Sn$_4$TaTi (space group I4/mcm), Nb at the Ti position, 1 out of 4 / MS0 (remark: doubtful: it includes the strain energy of another functional's geometry) / substitution energy E$_{sub}$: 0.57 eV
Ba2IrO4 (space group I4/mmm), (100) surface, 6.0 Å film / SCAN+rVV10 / D(E) averaged from about 0.2 eV below to about 0.2 eV above E$_F$: 0.804 states/eV per atom